Calculated properties

Ag4CuNi4 (space group C2/m)
functional: r2SCAN meta-GGA
mean interatomic distance between copper and its 8 nearest neighbouring atoms: 2.467 angstrom
mean interatomic distance between nickel and its 8 nearest neighbouring atoms: 2.493 angstrom